crystal & symmetry & method & cell volume per atom [Å3/atom] \\
\hline
KMg$_2$BiSe & P2/m & r²SCAN+rVV10 & 30 \\